Computed values

crystal & space group & system & theory & change in formation energy at a hydrostatic volume change of -1.5% (charge +1, Fermi level at the valence band top) [meV] & change in formation energy at a hydrostatic volume change of +1.5% (charge +1, Fermi level at the valence band top) [meV] & change in formation energy at -2% biaxial strain in the (001) plane in the most favourable orientation (charge +1, Fermi level at the valence band top) [meV] & change in formation energy at +2% biaxial strain in the (001) plane in the most favourable orientation (charge +1, Fermi level at the valence band top) [meV] & change in formation energy at -1% strain under uniaxial stress along [110] in the most favourable orientation (charge +1, Fermi level at the valence band top) [meV] & change in formation energy at +1% strain under uniaxial stress along [110] in the most favourable orientation (charge +1, Fermi level at the valence band top) [meV] \\
\hline
diamond-cubic Ge & Fd-3m & Rh on Ge's site, in its lowest form at each charge & hybrid DFT (HSE06) & -28 & 28 & 29 & 205 & 54 & 53 \\